First-principles data

Ge substituting for Al at the Σ5 (310)[001] symmetric tilt grain boundary in RhAl with the CsCl structure (Al substitutional site, 1.3 Å off the boundary plane, 1 solute/0.84 nm²) was studied in r²SCAN (remark: not checked against measurements), where its segregation energy from a substitutional site in bulk RhAl (negative if bound) equals -0.74 eV.